- hexagonal V₂Sc (P6/mmm): HSE06 D(E) averaged from about 0.2 eV below to about 0.2 eV above EF 0.548 states/eV per atom, average electron speed at the Fermi level 4.386 10⁵ m/s
- monoclinic ZnHgSe₂ (Cm): PET-OMAD-S (machine-learned potential) V/N 25.4 A^3/atom
- tetragonal InFe₂Mn (P4/mmm): r²SCAN E_f 0.12 eV atom⁻¹
- VOI (P2/c): r2SCAN+rVV10 V/N 20.6 A^3/atom
- orthorhombic PdNiSe₂ (Pnnm): vdW-DF2 D(E) averaged from about 0.2 eV below to about 0.2 eV above EF 0.557 states/eV per atom
- rhombohedral Pt₄GeTe₅ (R3̄m), (112̄0) in-plane biaxial strain of +2.4%, no out-of-plane cell relaxation: r²SCAN mean distance to the closest neighbouring atom 2.804 Å, shortest Te–neighbor distance in the first coordination shell 2.763 Å, maximum first-shell bond length around tellurium 3.021 Å
- Zr5SSe9 (P3m1), at 1.5 GPa: r2SCAN+rVV10 V/N 24.3 A^3/atom
- rhombohedral C₆H₁₈B₃Cl₆N₃Pb₃ (R3c): HSE06+D3(BJ) lowest zone-center optical phonon frequency (negative if imaginary) 28.83 cm^-1
- AsS (Cmc21): mBEEF (remark: doubtful: it includes the strain energy of another functional's geometry) energy per atom referenced to the C2/c structure 363.6 meV/atom
- trirutile VTa₂O₆: PBEsol+SOC (remark: not the ground state) largest local magnetic moment (spin contribution) 2.297 μB, maximum magnitude of the site-projected orbital moment 0.055 μB
- orthorhombic SnZnAsP (I2₁2₁2₁), +2.4% strain applied along the [100] axis: r²SCAN me* 0.05 m₀
- tetragonal AlGa₆Mg (P4/mmm), at a pressure of 10 GPa: r²SCAN density 6.306 g/cm^3, mean distance to the closest neighbouring atom 2.742 Å
- tetragonal Pb₄SnS₂Te₃ (I4mm): PBEsol V/N 30.0 A^3/atom
- tetragonal Rh₂MoTaTi₂ (P4mm), in the unit cell of Ti₂TaMoCu₂: HSE12s D(E) averaged from about 0.2 eV below to about 0.2 eV above EF 0.689 states/eV per atom
- B19 IrMo: MS0 E_f -0.34 eV atom⁻¹
- orthorhombic Al₃PAs₂ (Immm): HSE06 V/N 17.4 A^3/atom
- orthorhombic ThSeF₂ (Pmmn): PBEsol E_f -3.24 eV atom⁻¹
- triclinic C₉H₆FeO₈ (P1̄), at a pressure of 1 GPa: r2SCAN+D3(BJ) (remark: without LO-TO splitting) ω_max(Γ) 3204 cm^-1
- orthorhombic In₄N₂PSb (Amm2): PET-MAD-S 1.6 (machine-learned potential) incompressibility 80 GPa
- tetragonal CoHfYGe₂ (I4̄m2): MACE-MPA-0 (machine-learned potential) lowest zone-center optical phonon frequency (negative if imaginary) 77.70 cm^-1
- hexagonal Ag₃Cd (P6₃/mmc): WC D(E) averaged from about 0.2 eV below to about 0.2 eV above EF 0.259 states/eV per atom
- monoclinic YAgS₂O₈ (C2/m): r²SCAN E_f -1.96 eV atom⁻¹
- trigonal NiZn₂Cu₃Na₃O₆ (P31m): HSE06 largest local magnetic moment (spin contribution) 1.656 μB
- Nd2MnRePb2 (P-4m2): PBEsol (remark: doubtful) D(E) averaged from about 0.2 eV below to about 0.2 eV above EF 2.325 states/eV per atom
- MnPt7 (Cmmm), +1.5% biaxial strain in the (001) plane, other dimensions held: PBEsol+DMFT largest screened d-shell local moment in the paramagnetic phase 3.984 μB, maximum short-time (τ = 0) d-shell moment 4.087 μB
- monoclinic InAg₂Cu₃ (C2): PBEsol V/N 14.7 A^3/atom
- orthorhombic CdAu₂GeS₄ (Pmn2₁): r²SCAN median of the energy distribution of optical transitions 5.185 eV
- V3Ag (Pm-3m): LDA (VWN) calculated Eg 0.00 eV
- tetragonal ScAsTe (P4/nmm): PBEsol D(E) averaged from about 0.2 eV below to about 0.2 eV above EF 0.371 states/eV per atom, modulus of rigidity (Hill average) 42.54 GPa, Young's modulus E in the Hill approximation 108.4 GPa, c11 142.2 GPa, c12 73.93 GPa, c13 43.91 GPa
- orthorhombic Al₄CaBaSe₄Te₄ (C222), -0.75% strain applied along the [010] axis: EV93 me* 0.46 m₀
- Hf2TiNi4Ge4 (Immm), +0.8% uniaxial strain along [010]: SG4 V/N 14.3 A^3/atom
- Pd3Ni2 (C2/c), spins alternating (001) planes: PBEsol D(E) averaged from about 0.2 eV below to about 0.2 eV above EF 2.205 states/eV per atom, largest local magnetic moment (spin contribution) 0.655 μB, total energy relative to the FM-initialised calculation 70.36 meV per Ni atom